Relaxed structures from a DFT study of these cases:
- a layer of atomic N on the ferromagnetic Co(0001) surface; 4.2 N atoms/nm²
- subsurface interstitial N under the ferromagnetic Co(0001) surface
- inward diffusion of N at the ferromagnetic Co(0001) surface
- outward diffusion of N at the ferromagnetic Co(0001) surface
- the transition state for diffusion of N into the ferromagnetic Co(0001) surface

They can include metastable forms, forms that only their symmetry keeps from distorting, and reference structures, such as a clean host or a free molecule. Many lattices were held, and may come from another functional. Learned potentials proposed many of the starting structures, and made any amorphous part.

A slab (54 Co and 2 N atoms, net moment 82.1 μB), relaxed in rev-vdW-DF2 with the first 18 atoms held:
56
Lattice="7.4199 0 0 -3.7099 6.4258 0 0 0 23.5" pbc="T T F"
Co 0 1.428 5.5
Co 2.473 1.428 5.5
Co 4.947 1.428 5.5
Co -1.237 3.57 5.5
Co 1.237 3.57 5.5
Co 3.71 3.57 5.5
Co -2.473 5.712 5.5
Co 0 5.712 5.5
Co 2.473 5.712 5.5
Co 1.237 0.714 7.497
Co 3.71 0.714 7.497
Co 6.183 0.714 7.497
Co 0 2.856 7.497
Co 2.473 2.856 7.497
Co 4.947 2.856 7.497
Co -1.237 4.998 7.497
Co 1.237 4.998 7.497
Co 3.71 4.998 7.497
Co 0 1.428 9.523
Co 2.474 1.429 9.512
Co 4.946 1.429 9.513
Co -1.238 3.57 9.513
Co 1.238 3.57 9.512
Co 3.71 3.57 9.527
Co -2.474 5.711 9.512
Co 0 5.712 9.515
Co 2.474 5.711 9.512
Co 1.243 0.71 11.5
Co 3.71 0.717 11.499
Co 6.177 0.71 11.5
Co 0 2.862 11.5
Co 2.472 2.855 11.501
Co 4.948 2.855 11.501
Co -1.239 4.996 11.499
Co 1.239 4.996 11.499
Co 3.71 5 11.501
Co 0 1.427 13.471
Co 2.473 1.429 13.523
Co 4.947 1.429 13.523
Co -1.238 3.568 13.523
Co 1.238 3.568 13.523
Co 3.71 3.57 13.496
Co -2.475 5.71 13.523
Co 0 5.711 13.499
Co 2.475 5.71 13.523
Co 3.71 0.679 15.44
Co -1.207 5.015 15.44
Co 1.207 5.015 15.44
Co 1.279 0.688 15.503
Co 6.14 0.688 15.503
Co 2.452 2.843 15.5
Co 4.968 2.843 15.5
Co 0 2.905 15.502
Co 3.71 5.021 15.501
N 0 1.427 16.467
N 3.71 3.568 16.49

A slab (54 Co and 2 N atoms, net moment 82.4 μB), relaxed in rev-vdW-DF2 with the first 18 atoms held:
56
Lattice="7.4199 0 0 -3.7099 6.4258 0 0 0 23.5" pbc="T T F"
Co 0 1.428 5.5
Co 2.473 1.428 5.5
Co 4.947 1.428 5.5
Co -1.237 3.57 5.5
Co 1.237 3.57 5.5
Co 3.71 3.57 5.5
Co -2.473 5.712 5.5
Co 0 5.712 5.5
Co 2.473 5.712 5.5
Co 1.237 0.714 7.497
Co 3.71 0.714 7.497
Co 6.183 0.714 7.497
Co 0 2.856 7.497
Co 2.473 2.856 7.497
Co 4.947 2.856 7.497
Co -1.237 4.998 7.497
Co 1.237 4.998 7.497
Co 3.71 4.998 7.497
Co -0.002 1.427 9.514
Co 2.475 1.427 9.514
Co 4.945 1.426 9.514
Co -1.238 3.57 9.509
Co 1.237 3.571 9.514
Co 3.71 3.569 9.519
Co -2.473 5.711 9.509
Co 0.001 5.712 9.516
Co 2.471 5.712 9.514
Co 1.239 0.714 11.496
Co 3.709 0.715 11.504
Co 6.181 0.712 11.508
Co 0.001 2.858 11.497
Co 2.47 2.854 11.5
Co 4.949 2.85 11.5
Co -1.233 5 11.497
Co 1.237 4.997 11.504
Co 3.706 5.003 11.5
Co 0 1.428 13.492
Co 2.474 1.431 13.505
Co 4.941 1.431 13.532
Co -1.238 3.569 13.498
Co 1.24 3.569 13.505
Co 3.707 3.568 13.475
Co -2.475 5.711 13.498
Co 0.003 5.714 13.517
Co 2.473 5.706 13.532
Co 1.229 0.717 15.431
Co -0.001 2.848 15.431
Co -1.235 4.999 15.416
Co 3.662 0.677 15.548
Co 6.205 0.726 15.54
Co 2.429 2.83 15.5
Co 4.999 2.86 15.496
Co 1.181 4.975 15.548
Co 3.739 5.041 15.496
N 3.712 3.57 16.456
N 4.959 0.007 16.556

A slab (54 Co and 2 N atoms, net moment 82.6 μB), relaxed in rev-vdW-DF2 with the first 18 atoms held:
56
Lattice="7.4199 0 0 -3.7099 6.4258 0 0 0 23.5" pbc="T T F"
Co 0 1.428 5.5
Co 2.473 1.428 5.5
Co 4.947 1.428 5.5
Co -1.237 3.57 5.5
Co 1.237 3.57 5.5
Co 3.71 3.57 5.5
Co -2.473 5.712 5.5
Co 0 5.712 5.5
Co 2.473 5.712 5.5
Co 1.237 0.714 7.497
Co 3.71 0.714 7.497
Co 6.183 0.714 7.497
Co 0 2.856 7.497
Co 2.473 2.856 7.497
Co 4.947 2.856 7.497
Co -1.237 4.998 7.497
Co 1.237 4.998 7.497
Co 3.71 4.998 7.497
Co 0 1.429 9.519
Co 2.474 1.427 9.51
Co 4.946 1.427 9.51
Co -1.237 3.57 9.511
Co 1.237 3.57 9.511
Co 3.71 3.571 9.52
Co -2.473 5.711 9.516
Co 0 5.712 9.514
Co 2.473 5.712 9.516
Co 1.239 0.71 11.499
Co 3.71 0.716 11.507
Co 6.181 0.711 11.499
Co 0 2.854 11.505
Co 2.478 2.85 11.5
Co 4.943 2.851 11.5
Co -1.24 4.998 11.499
Co 1.24 4.998 11.499
Co 3.71 4.999 11.497
Co 0 1.398 13.502
Co 2.484 1.433 13.523
Co 4.936 1.432 13.523
Co -1.286 3.537 13.502
Co 1.287 3.537 13.502
Co 3.71 3.559 13.503
Co -2.496 5.712 13.517
Co 2.496 5.712 13.517
Co 0 5.757 13.501
N 0 4.249 14.681
Co 1.234 0.723 15.453
Co 3.71 0.727 15.493
Co 6.186 0.723 15.453
Co 3.71 5.069 15.54
Co 0 2.706 15.595
Co 2.459 2.813 15.569
Co 4.961 2.813 15.569
Co -1.32 5.112 15.565
Co 1.32 5.112 15.565
N 3.71 3.609 16.522

A slab (54 Co and 2 N atoms, net moment 81.9 μB), relaxed in rev-vdW-DF2 with the first 18 atoms held:
56
Lattice="7.4199 0 0 -3.7099 6.4258 0 0 0 23.5" pbc="T T F"
Co 0 1.428 5.5
Co 2.473 1.428 5.5
Co 4.947 1.428 5.5
Co -1.237 3.57 5.5
Co 1.237 3.57 5.5
Co 3.71 3.57 5.5
Co -2.473 5.712 5.5
Co 0 5.712 5.5
Co 2.473 5.712 5.5
Co 1.237 0.714 7.497
Co 3.71 0.714 7.497
Co 6.183 0.714 7.497
Co 0 2.856 7.497
Co 2.473 2.856 7.497
Co 4.947 2.856 7.497
Co -1.237 4.998 7.497
Co 1.237 4.998 7.497
Co 3.71 4.998 7.497
Co 0.002 1.429 9.511
Co 2.475 1.426 9.512
Co 4.95 1.432 9.517
Co -1.238 3.573 9.52
Co 1.235 3.572 9.512
Co 3.714 3.572 9.519
Co -2.471 5.709 9.52
Co -0.001 5.711 9.517
Co 2.479 5.713 9.517
Co 1.227 0.704 11.494
Co 3.724 0.711 11.49
Co 6.182 0.713 11.494
Co -0.014 2.853 11.494
Co 2.473 2.856 11.466
Co 4.947 2.853 11.515
Co -1.236 4.998 11.512
Co 1.241 5.012 11.49
Co 3.708 5 11.515
Co -0.019 1.417 13.512
Co 2.472 1.356 13.451
Co 4.965 1.421 13.536
Co 1.173 3.606 13.451
Co 3.727 3.58 13.52
Co 0.003 5.714 13.522
Co 2.477 5.732 13.536
Co -1.253 3.566 13.557
Co -2.485 5.7 13.557
N 2.381 2.803 14.495
Co 1.27 0.739 15.497
Co 3.755 0.69 15.485
Co 6.223 0.737 15.476
Co 0.039 2.872 15.497
Co -1.187 5.026 15.474
Co 1.238 5.049 15.485
Co 5.065 2.842 15.616
Co 3.757 5.107 15.616
Co 2.537 2.893 16.198
N 4.016 3.746 16.713

A slab (54 Co and 2 N atoms, net moment 81.9 μB), relaxed in rev-vdW-DF2 with the first 18 atoms held:
56
Lattice="7.4199 0 0 -3.7099 6.4258 0 0 0 23.5" pbc="T T F"
Co 0 1.428 5.5
Co 2.473 1.428 5.5
Co 4.947 1.428 5.5
Co -1.237 3.57 5.5
Co 1.237 3.57 5.5
Co 3.71 3.57 5.5
Co -2.473 5.712 5.5
Co 0 5.712 5.5
Co 2.473 5.712 5.5
Co 1.237 0.714 7.497
Co 3.71 0.714 7.497
Co 6.183 0.714 7.497
Co 0 2.856 7.497
Co 2.473 2.856 7.497
Co 4.947 2.856 7.497
Co -1.237 4.998 7.497
Co 1.237 4.998 7.497
Co 3.71 4.998 7.497
Co 0.002 1.427 9.518
Co 2.473 1.426 9.52
Co 4.945 1.426 9.514
Co -1.235 3.573 9.514
Co 1.236 3.57 9.51
Co 3.711 3.569 9.516
Co -2.472 5.713 9.52
Co -0.002 5.713 9.522
Co 2.473 5.712 9.51
Co 1.246 0.708 11.512
Co 3.708 0.717 11.509
Co 6.182 0.72 11.499
Co 2.471 2.848 11.493
Co 4.96 2.849 11.487
Co -0.006 2.854 11.499
Co -1.24 4.998 11.509
Co 1.227 5.003 11.488
Co 3.716 5.004 11.493
Co 3.755 3.544 13.442
Co -0.005 1.431 13.518
Co 4.954 1.441 13.542
Co 1.191 3.541 13.476
Co -1.244 3.557 13.542
Co -0.03 5.729 13.516
Co 2.476 5.766 13.476
Co 2.471 1.423 13.554
Co -2.47 5.717 13.554
N 2.479 4.282 14.606
Co 1.263 0.699 15.495
Co 3.711 0.698 15.469
Co 6.224 0.708 15.499
Co 0.026 2.824 15.499
Co -1.222 5.006 15.469
Co 1.12 5.066 15.544
Co 5.095 2.77 15.592
Co 2.542 2.825 15.725
Co 3.772 4.954 15.725
N 3.932 3.442 16.697

A slab (54 Co and 2 N atoms, net moment 83.2 μB), relaxed in rev-vdW-DF2 with the first 18 atoms held:
56
Lattice="7.4199 0 0 -3.7099 6.4258 0 0 0 23.5" pbc="T T F"
Co 0 1.428 5.5
Co 2.473 1.428 5.5
Co 4.947 1.428 5.5
Co -1.237 3.57 5.5
Co 1.237 3.57 5.5
Co 3.71 3.57 5.5
Co -2.473 5.712 5.5
Co 0 5.712 5.5
Co 2.473 5.712 5.5
Co 1.237 0.714 7.497
Co 3.71 0.714 7.497
Co 6.183 0.714 7.497
Co 0 2.856 7.497
Co 2.473 2.856 7.497
Co 4.947 2.856 7.497
Co -1.237 4.998 7.497
Co 1.237 4.998 7.497
Co 3.71 4.998 7.497
Co 0.001 1.428 9.519
Co 2.473 1.417 9.512
Co 4.945 1.428 9.52
Co -1.237 3.572 9.52
Co 1.227 3.566 9.509
Co 3.72 3.564 9.511
Co -2.464 5.718 9.512
Co -0.01 5.718 9.51
Co 2.472 5.722 9.509
Co 1.244 0.709 11.524
Co 3.705 0.711 11.522
Co 6.181 0.741 11.511
Co -0.025 2.844 11.511
Co 2.473 2.786 11.479
Co 4.974 2.84 11.512
Co -1.236 5.004 11.522
Co 1.179 5.031 11.482
Co 3.77 5.033 11.478
N 2.476 4.282 12.555
Co -0.004 1.43 13.556
Co 2.474 1.402 13.584
Co 4.948 1.432 13.576
Co 1.169 3.53 13.618
Co 3.787 3.525 13.591
Co -1.24 3.566 13.576
Co -2.451 5.724 13.584
Co -0.027 5.727 13.571
Co 2.474 5.789 13.618
Co 1.231 0.717 15.517
Co 3.71 0.683 15.518
Co 6.188 0.727 15.535
Co -0.009 2.845 15.535
Co -1.21 5.012 15.518
Co 1.199 5.019 15.537
Co 2.421 2.819 15.608
Co 4.998 2.825 15.6
Co 3.715 5.06 15.608
N 3.712 3.568 16.545

A slab (54 Co and 2 N atoms, net moment 81.5 μB), relaxed in rev-vdW-DF2 with the first 18 atoms held:
56
Lattice="7.4199 0 0 -3.7099 6.4258 0 0 0 23.5" pbc="T T F"
Co 0 1.428 5.5
Co 2.473 1.428 5.5
Co 4.947 1.428 5.5
Co -1.237 3.57 5.5
Co 1.237 3.57 5.5
Co 3.71 3.57 5.5
Co -2.473 5.712 5.5
Co 0 5.712 5.5
Co 2.473 5.712 5.5
Co 1.237 0.714 7.497
Co 3.71 0.714 7.497
Co 6.183 0.714 7.497
Co 0 2.856 7.497
Co 2.473 2.856 7.497
Co 4.947 2.856 7.497
Co -1.237 4.998 7.497
Co 1.237 4.998 7.497
Co 3.71 4.998 7.497
Co 0 5.712 9.297
Co 2.469 1.442 9.543
Co 4.951 1.442 9.543
Co -1.246 3.559 9.543
Co 1.246 3.559 9.543
Co -2.487 5.709 9.543
Co 2.487 5.709 9.543
Co 0 1.428 9.551
Co 3.71 3.57 9.563
N 0 5.713 11.004
Co 1.217 0.725 11.572
Co 6.202 0.725 11.572
Co 0 2.834 11.572
Co 2.463 2.851 11.556
Co 4.957 2.851 11.556
Co 3.71 5.009 11.556
Co 3.71 0.866 11.71
Co -1.368 4.923 11.709
Co 1.368 4.922 11.709
Co 0 1.428 13.621
Co 3.71 3.57 13.575
Co 2.456 1.44 13.655
Co 4.964 1.44 13.655
Co -1.238 3.55 13.654
Co 1.238 3.55 13.655
Co -2.492 5.721 13.655
Co 0 5.712 13.662
Co 2.492 5.721 13.655
Co 1.232 0.717 15.581
Co 3.71 0.689 15.577
Co 6.188 0.717 15.581
Co 2.43 2.831 15.644
Co 4.99 2.831 15.644
Co 0 2.851 15.581
Co -1.215 5.011 15.577
Co 1.215 5.011 15.577
Co 3.71 5.048 15.644
N 3.71 3.571 16.602

A slab (54 Co and 2 N atoms, net moment 83 μB), relaxed in rev-vdW-DF2 with the first 18 atoms held:
56
Lattice="7.4199 0 0 -3.7099 6.4258 0 0 0 23.5" pbc="T T F"
Co 0 1.428 5.5
Co 2.473 1.428 5.5
Co 4.947 1.428 5.5
Co -1.237 3.57 5.5
Co 1.237 3.57 5.5
Co 3.71 3.57 5.5
Co -2.473 5.712 5.5
Co 0 5.712 5.5
Co 2.473 5.712 5.5
Co 1.237 0.714 7.497
Co 3.71 0.714 7.497
Co 6.183 0.714 7.497
Co 0 2.856 7.497
Co 2.473 2.856 7.497
Co 4.947 2.856 7.497
Co -1.237 4.998 7.497
Co 1.237 4.998 7.497
Co 3.71 4.998 7.497
Co 0.011 1.434 9.51
Co 2.465 1.432 9.51
Co 4.945 1.437 9.506
Co -1.236 3.57 9.517
Co 1.236 3.56 9.509
Co 3.709 3.569 9.526
Co -2.473 5.712 9.517
Co -0.009 5.707 9.509
Co 2.481 5.706 9.506
Co 1.24 0.716 11.524
Co 3.653 0.748 11.482
Co 6.245 0.749 11.481
Co 2.463 2.849 11.518
Co 0.004 2.858 11.524
Co 4.951 2.883 11.507
Co 1.238 4.931 11.482
Co -1.263 4.982 11.51
Co 3.735 4.988 11.507
N 4.957 0.006 12.554
Co 3.705 3.567 13.521
Co 0.023 1.441 13.564
Co 2.445 1.443 13.58
Co 4.938 1.51 13.624
Co 1.236 3.537 13.58
Co -1.25 3.567 13.578
Co -2.482 5.701 13.578
Co -0.077 5.667 13.6
Co 2.54 5.663 13.624
Co 1.234 0.714 15.514
Co 3.699 0.685 15.535
Co 6.2 0.723 15.539
Co 0 2.853 15.514
Co -1.215 5.01 15.535
Co 1.206 5.002 15.535
Co 2.429 2.83 15.584
Co 5.003 2.836 15.612
Co 3.721 5.056 15.612
N 3.705 3.566 16.544

A slab (54 Co and 2 N atoms, net moment 83.2 μB), relaxed in rev-vdW-DF2 with the first 18 atoms held:
56
Lattice="7.4199 0 0 -3.7099 6.4258 0 0 0 23.5" pbc="T T F"
Co 0 1.428 5.5
Co 2.473 1.428 5.5
Co 4.947 1.428 5.5
Co -1.237 3.57 5.5
Co 1.237 3.57 5.5
Co 3.71 3.57 5.5
Co -2.473 5.712 5.5
Co 0 5.712 5.5
Co 2.473 5.712 5.5
Co 1.237 0.714 7.497
Co 3.71 0.714 7.497
Co 6.183 0.714 7.497
Co 0 2.856 7.497
Co 2.473 2.856 7.497
Co 4.947 2.856 7.497
Co -1.237 4.998 7.497
Co 1.237 4.998 7.497
Co 3.71 4.998 7.497
Co 0 1.438 9.507
Co 2.484 1.432 9.509
Co 4.936 1.432 9.509
Co -1.238 3.57 9.52
Co 1.238 3.57 9.52
Co 3.71 3.557 9.513
Co -2.464 5.707 9.505
Co 0 5.713 9.522
Co 2.464 5.707 9.505
Co 1.301 0.749 11.483
Co 3.71 0.718 11.524
Co 6.119 0.749 11.483
Co 0 2.889 11.512
Co 2.477 2.853 11.524
Co 4.943 2.853 11.524
Co 3.71 4.931 11.476
Co -1.212 4.984 11.512
Co 1.212 4.984 11.512
N 3.71 6.423 12.544
Co 2.499 1.449 13.585
Co 4.921 1.449 13.585
Co 0 1.511 13.598
Co 3.71 3.538 13.552
Co -1.238 3.572 13.575
Co 1.238 3.572 13.575
Co -2.41 5.671 13.62
Co 0 5.709 13.567
Co 2.41 5.671 13.62
Co 1.243 0.721 15.535
Co 3.71 0.678 15.519
Co 6.177 0.72 15.535
Co 0 2.866 15.534
Co -1.199 5.011 15.54
Co 1.199 5.011 15.54
Co 2.422 2.83 15.59
Co 4.998 2.83 15.59
Co 3.71 5.038 15.605
N 3.71 3.552 16.55

A slab (54 Co and 2 N atoms, net moment 82.5 μB), relaxed in rev-vdW-DF2 with the first 18 atoms held:
56
Lattice="7.4199 0 0 -3.7099 6.4258 0 0 0 23.5" pbc="T T F"
Co 0 1.428 5.5
Co 2.473 1.428 5.5
Co 4.947 1.428 5.5
Co -1.237 3.57 5.5
Co 1.237 3.57 5.5
Co 3.71 3.57 5.5
Co -2.473 5.712 5.5
Co 0 5.712 5.5
Co 2.473 5.712 5.5
Co 1.237 0.714 7.497
Co 3.71 0.714 7.497
Co 6.183 0.714 7.497
Co 0 2.856 7.497
Co 2.473 2.856 7.497
Co 4.947 2.856 7.497
Co -1.237 4.998 7.497
Co 1.237 4.998 7.497
Co 3.71 4.998 7.497
Co 0.001 1.427 9.512
Co 2.474 1.428 9.512
Co 4.947 1.427 9.511
Co -1.236 3.57 9.511
Co 1.237 3.571 9.519
Co 3.709 3.57 9.522
Co -2.473 5.711 9.512
Co 0.002 5.711 9.513
Co 2.472 5.711 9.519
Co 1.25 0.706 11.5
Co 3.706 0.713 11.497
Co 6.184 0.704 11.5
Co 0.008 2.86 11.5
Co 2.473 2.854 11.499
Co 4.944 2.857 11.496
Co -1.238 5.001 11.497
Co 1.237 4.997 11.503
Co 3.712 4.999 11.498
Co 0.055 1.396 13.472
Co 2.479 1.425 13.533
Co 4.907 1.403 13.491
Co -1.235 3.616 13.491
Co 1.269 3.579 13.525
Co 3.697 3.577 13.491
Co -2.468 5.708 13.533
Co -0.009 5.716 13.517
Co 2.481 5.678 13.525
N -1.196 2.117 14.654
Co 1.272 0.693 15.504
Co 3.672 0.671 15.494
Co 1.194 5.021 15.46
Co -1.219 5.051 15.494
Co 6.17 0.575 15.582
Co 2.406 2.833 15.554
Co 0.112 2.935 15.581
Co 4.872 2.899 15.614
Co 3.695 5.066 15.554
N 3.583 3.642 16.576

A slab (54 Co and 2 N atoms, net moment 82.5 μB), relaxed in rev-vdW-DF2 with the first 18 atoms held:
56
Lattice="7.4199 0 0 -3.7099 6.4258 0 0 0 23.5" pbc="T T F"
Co 0 1.428 5.5
Co 2.473 1.428 5.5
Co 4.947 1.428 5.5
Co -1.237 3.57 5.5
Co 1.237 3.57 5.5
Co 3.71 3.57 5.5
Co -2.473 5.712 5.5
Co 0 5.712 5.5
Co 2.473 5.712 5.5
Co 1.237 0.714 7.497
Co 3.71 0.714 7.497
Co 6.183 0.714 7.497
Co 0 2.856 7.497
Co 2.473 2.856 7.497
Co 4.947 2.856 7.497
Co -1.237 4.998 7.497
Co 1.237 4.998 7.497
Co 3.71 4.998 7.497
Co -0.002 1.429 9.516
Co 2.474 1.429 9.511
Co 4.947 1.429 9.515
Co -1.237 3.569 9.515
Co 1.235 3.569 9.514
Co 3.711 3.569 9.522
Co -2.473 5.711 9.511
Co -0.002 5.713 9.512
Co 2.473 5.714 9.514
Co 1.236 0.715 11.501
Co 3.715 0.718 11.498
Co 6.18 0.712 11.509
Co -0.001 2.86 11.51
Co 2.474 2.857 11.499
Co 4.949 2.855 11.506
Co -1.238 4.992 11.498
Co 1.239 4.997 11.491
Co 3.71 4.997 11.499
Co 0.008 1.423 13.512
Co 2.479 1.428 13.503
Co 4.951 1.436 13.542
Co -1.241 3.563 13.542
Co 1.247 3.572 13.495
Co 3.723 3.563 13.489
Co -2.47 5.707 13.503
Co 0.006 5.709 13.487
Co 2.477 5.702 13.495
Co 1.253 0.705 15.439
Co 3.679 0.667 15.43
Co -1.212 5.049 15.43
Co 1.205 5.017 15.426
Co 6.178 0.671 15.534
Co 2.407 2.827 15.492
Co 0.035 2.883 15.534
Co 3.702 5.071 15.492
Co 4.955 2.852 15.723
N 3.591 3.639 16.502
N -1.131 2.082 16.587

A slab (54 Co and 2 N atoms, net moment 81.9 μB), relaxed in rev-vdW-DF2 with the first 18 atoms held:
56
Lattice="7.4199 0 0 -3.7099 6.4258 0 0 0 23.5" pbc="T T F"
Co 0 1.428 5.5
Co 2.473 1.428 5.5
Co 4.947 1.428 5.5
Co -1.237 3.57 5.5
Co 1.237 3.57 5.5
Co 3.71 3.57 5.5
Co -2.473 5.712 5.5
Co 0 5.712 5.5
Co 2.473 5.712 5.5
Co 1.237 0.714 7.497
Co 3.71 0.714 7.497
Co 6.183 0.714 7.497
Co 0 2.856 7.497
Co 2.473 2.856 7.497
Co 4.947 2.856 7.497
Co -1.237 4.998 7.497
Co 1.237 4.998 7.497
Co 3.71 4.998 7.497
Co 0 1.433 9.54
Co 2.474 1.428 9.547
Co 4.946 1.428 9.547
Co 3.71 3.531 9.468
Co -1.233 3.567 9.537
Co 1.233 3.568 9.537
Co -2.441 5.732 9.465
Co 0 5.713 9.549
Co 2.441 5.732 9.465
Co 3.71 4.999 11.229
Co 1.249 0.722 11.535
Co 6.171 0.722 11.535
Co 2.472 2.846 11.536
Co 4.948 2.846 11.536
Co 0 2.862 11.548
Co -1.227 5.005 11.532
Co 1.227 5.005 11.532
Co 3.71 0.715 11.557
N 3.71 4.998 12.94
Co 2.464 1.44 13.596
Co 4.956 1.44 13.596
Co 0 1.454 13.588
Co -1.226 3.568 13.609
Co 1.226 3.568 13.609
Co 0 5.704 13.587
Co 3.71 3.437 13.71
Co -2.366 5.778 13.724
Co 2.366 5.778 13.723
Co 3.71 0.686 15.53
Co 0 2.857 15.549
Co 1.231 0.747 15.593
Co 6.189 0.747 15.592
Co -1.19 5.001 15.592
Co 1.191 5.001 15.592
Co 2.414 2.827 15.662
Co 5.006 2.827 15.662
Co 3.71 5.077 15.71
N 3.71 3.569 16.606
